Calculated properties

AlN (aluminum nitride), aluminum-site ruthenium (RuAl), charge 0, spin 1/2, about C1 symmetry, nucleus: Al with 4 N at 1.86 to 1.89 Å, 3.21 Å from the atom with the most spin / PBEsol on HSE06 geometries (remark: the isotropic part lacks core polarization) / isotropic hyperfine parameter a for ²⁷Al 29.2 MHz / axial part b of the aluminum-27 hyperfine interaction (A∥ = A_iso + 2b) 1.73 MHz
theta-Al2O3 (C2/m), N on O's site next to N on O's site, charge -1, spin 1/2, on the O site with 3 Al at a mean 1.79 Å and the O site with 3 Al at a mean 1.79 Å, about C2h symmetry, nucleus: Al with 1 N at 1.85 Å and 5 O at 1.90 to 2.05 Å, 1.85 Å from the atom with the most spin, mean of 2 alike / HSE06 (remark: this charge is never the stable one; the isotropic part lacks core polarization) / isotropic hyperfine parameter a for ²⁷Al -20.1 MHz / axial part b of the aluminum-27 hyperfine interaction (A∥ = A_iso + 2b) -0.69 MHz